BaSrIn2Sn2 [P63/mmc, No. 194] was studied in DFT-r2SCAN, where its elastic shear modulus equals 22 GPa and its Young's modulus equals 55 GPa.
Within DFT-r2SCAN, Li4ZrTiO6 [P2/c, No. 13] is found to have a ΔEf of -2.9 eV/atom.